Simulation summary

compound & symmetry & system & method & remark & result \\
\hline
C$_{24}$H$_{28}$N$_{2}$O$_{4}$ & C2/c & at 3 GPa & rVV10 & - & hole mass (harmonic mean over directions) 1.956 m_e \\
C$_{4}$H$_{12}$Br$_{4}$FeAs & F$\bar{4}$3m & at 2 GPa & rVV10 & - & hole mass (harmonic mean over directions) 0.843 m_e; largest spin moment on one atom 3.641 μB \\
Na$_{2}$LaYSe$_{4}$ & P2/m & - & BLYP & - & hole mass (harmonic mean over directions) 0.562 m_e \\
K$_{3}$Na$_{2}$AuO$_{2}$Te & P$\bar{4}$m2 & -1% equibiaxial strain in (001) & DFT-LDA & - & hole mass (harmonic mean over directions) 1.168 m_e; energy relative to the unstrained cell 1.015 meV/atom; mean in-plane stress, positive in tension -0.672 GPa \\
KScBi2O6 & R3 & - & DFT (PBEsol) & - & hole mass (harmonic mean over directions) 1.073 m_e; shear modulus (Hill average) 44.15 GPa; Young's modulus (Hill average) 116.5 GPa; elastic constant C11 192.5 GPa; elastic constant C12 102.7 GPa \\
Ra$_{2}$SrAl$_{2}$As$_{4}$ & C2/m & - & DFT (r2SCAN) & doubtful & hole mass (harmonic mean over directions) 0.630 m_e \\
CsHgAlP$_{2}$ & C2/m & - & DFT (r2SCAN) & doubtful & hole mass (harmonic mean over directions) 0.468 m_e \\
Rb$_{3}$NbO$_{4}$ & I$\bar{4}$2m & +4.5% equibiaxial strain in (100) & hybrid DFT (HSE06) & doubtful & hole mass (harmonic mean over directions) 4.048 m_e \\
P2-NaCoO2 & P63/mmc & +1.5% shear strain between [1-100] and [0001] & DFT (r2SCAN) & doubtful & hole mass (harmonic mean over directions) 3.938 m_e \\
SrO2 & I4/mmm & - & hybrid DFT (HSE06) & doubtful & hole mass (harmonic mean over directions) 2.357 m_e \\
C$_{2}$N$_{2}$Te & Cmce & at 1.5 GPa & r2SCAN+D3(BJ) & - & hole mass (harmonic mean over directions) 1.015 m_e \\
Li$_{2}$CdSiS$_{2}$Se$_{2}$ & Cc & - & DFT (r2SCAN) & - & hole mass (harmonic mean over directions) 0.909 m_e; median energy of the optical transitions 6.724 eV; energy relative to the Fmm2 order -1.418 meV/atom \\